## ScTi5Co6 in Immm, (001) face, 18.9 Å film
r2SCAN results
remark: doubtful
magnetic moment: 0.28 μB/atom

## Sr2OsRhO6 in R-3
OFR2 results
magnetic moment: 0.29 μB/atom